formula & symmetry & case & experiment & method & remark & E$_{vac}$ − E$_{CBM}$ [eV] \\
\hline
Pt1 S2 Se2 Sn1 & No. 6 & free-standing 2D crystal, 1 layer & - & LDA & doubtful & 5.27 \\
In6Te3SeS2 & - & sheet & - & PBEsol & doubtful & 4.13 \\
tetragonal SnO & - & free-standing 2D crystal, 3 layers & SnO (P4/nmm): electron affinity = 3.8 eV (printed film about 4 nm thick, UPS) & revPBE+D3(BJ) & - & 3.68 \\
Bi2 Ge1 Te4 & - & free-standing 2D crystal & - & PBE & doubtful & 3.98 \\